Computed values

PBE gives tetragonal TiCrN2(110) surface [P4/mmm, No. 123] (film 4.2 angstroms in thickness) a magnetic moment of 0.68 μB/atom.
PBEsol gives rhombohedral CoNiGe2Si2 [R3m, No. 160] an average DOS within approximately ±0.4 eV of the Fermi level of 0.258 states/eV per atom.
PBE gives monoclinic SnPbSi3CGe4(010) surface [Cm, No. 8] (film 5.8 angstroms in thickness) an E_vac − EF of 4.48 eV.
r2SCAN gives the V_Sn^{×} defect (site 2 of 6) in trigonal AuCuSn2 [P3m1, No. 156] (cell size N_atoms = 36) a mean radial shift ⟨Δr⟩ of the defect's first neighbours (negative if inward) of -0.039 Å and a greatest distance moved by any host atom of 0.058 Å.
PBEsol predicts that orthorhombic Al4PSb3 [Pmm2, No. 25] has a crystal density of 3.902 g cm⁻³, an avg. NN distance rNN of 2.526 Å, a lattice constant a of 4.234 Å, a b of 8.484 Å, a cell length c of 5.972 Å and an average distance from Sb to its 4 nearest neighbors of 2.653 Å.
PBEsol predicts that C substituting for B in LaRh3B [Pm-3m] (1 in 8) (remark: doubtful) has an average DOS within approximately ±0.4 eV of the Fermi level of 0.488 states/eV per atom.
r2SCAN+rVV10 predicts that a sheet of MoSeTe [Pmn21] (1 layer) has an E_vac − EF of 4.47 eV.
PET-OMat-S (machine-learned potential) gives the (110) surface of B2 WMo [Pm-3m] (6.7 Å film) a surface formation energy of 3.04 J/m2.
PBE gives orthorhombic InAl2PAs2 [Imm2, No. 44] a lattice constant a of 4.089 Å, a b of 4.108 Å, a cell length c of 17.43 Å, a crystal density of 3.964 g cm⁻³, an avg. NN distance rNN of 2.476 Å and a min. internuclear distance of 2.417 Å.
revPBE predicts that a sheet of Bi3SbSe3Te3 has an IP of 5.28 eV.
PET-MAD-S 1.6 (machine-learned potential) predicts that rock-salt YS [Fm-3m] has a heat of formation of -2.31 eV per atom.
PBEsol predicts that trigonal LuCuS2(11-20) surface [P3m1, No. 156] (film 5.7 angstroms in thickness) has an electron affinity χ of 3.46 eV.